Simulation summary

* HgZnTe₂ (mercury zinc telluride) in R3m, antimony substituting for zinc, 1 of 7 replaced: DFT-r2SCAN (remark: doubtful) substitution energy 2.2 eV
* AlNb₂C MAX phase in P6₃/mmc, cadmium substituting for aluminum, biaxially strained by -0.75% in the ordered crystal's own (0001) plane, 1 out of 8: MACE-MPA-0 (machine-learned potential) substitution energy 1.3 eV